Calculated properties

Formula	System	Method	Result
an intermediate of the gas-phase ligand exchange Ti(N(CH3)2)2Cl2 + AlH3 → TiH(N(CH3)2)2Cl + AlH2Cl	singlet, with both the old and the new bonds	ωB97X-D3(BJ)	d(Ti–Cl) for the bond broken by the reaction 2.48 angstrom; Ti-Cl MBO (bond broken on reaction) 0.57; d(Al–H) for the bond broken by the reaction 1.66 angstrom; Al-H MBO (bond broken on reaction) 0.52; r_Ti–H (bond formed during the reaction) 1.87 angstrom; MBO(Ti–H) for the bond formed during the reaction 0.39
the transition state of the gas-phase ligand exchange TiHCl3 + SiH4 → TiH2Cl2 + SiH3Cl	singlet path	ωB97X-D3(BJ)	breaking titanium–chlorine bond distance 2.42 angstrom; bond order (Mayer) of the Ti–Cl bond undergoing cleavage 0.58; breaking silicon–hydrogen bond distance 1.67 angstrom; bond order (Mayer) of the Si–H bond undergoing cleavage 0.48; length of the developing titanium–hydrogen bond 1.78 angstrom; Mayer bond order (MBO) of the Ti–H bond being formed 0.43
reaction of TiCl3I with HI to form TiCl2I2 and HCl in the gas phase	-	ωB97X-D3(BJ)	Ti–Cl bond distance (reacting bond, first reactant) 2.16 angstrom; Mayer bond order of the reacting Ti-Cl bond in the first reactant 1.21; Hirshfeld partial charge on the Ti atom of the first reactant 0.36 e; H–I bond length (reacting bond, second reactant) 1.61 angstrom; Mayer bond order of the second reactant's reacting hydrogen–iodine bond 0.99
an intermediate of the gas-phase insertion TiCl4 + SiHCl → Ti(SiHCl2)Cl3	singlet, with both the old and the new bonds, off the path	ωB97X-D3(BJ)	d(Ti–Cl) for the bond broken by the reaction 2.55 angstrom; Ti-Cl MBO (bond broken on reaction) 0.47; r_Ti–Si (bond formed during the reaction) 2.83 angstrom; MBO(Ti–Si) for the bond formed during the reaction 0.33; r_Si–Cl (bond formed during the reaction) 2.20 angstrom; MBO(Si–Cl) for the bond formed during the reaction 0.85